According to r²SCAN, TiZrC2 (R-3m) has an electron-phonon resistivity at 300 K of 16 μΩ·cm.
At the r²SCAN level, V5Ru (Cmmm) shows an electron-phonon resistivity at 300 K of 16 μΩ·cm.
According to PBEsol, YTiWIr2 (I-4m2) has an electron-phonon resistivity at 300 K of 24 μΩ·cm.
According to r²SCAN, LiAl3 (Cmmm) (lattice fixed to that of ZnAl3) has an electron-phonon resistivity at 300 K of 5 μΩ·cm.
At the PBEsol level, Ta6CN2 (P312) shows an electron-phonon resistivity at 300 K of 22 μΩ·cm.
At the PBEsol level, Hf4GeC2S (P-6m2) shows an electron-phonon resistivity at 300 K of 32 μΩ·cm.
According to PBEsol, MgRuRhSi (F-43m) has an electron-phonon resistivity at 300 K of 4 μΩ·cm.
At the PBEsol level, SrCa3Li2 (P4mm) shows an electron-phonon resistivity at 300 K of 14 μΩ·cm.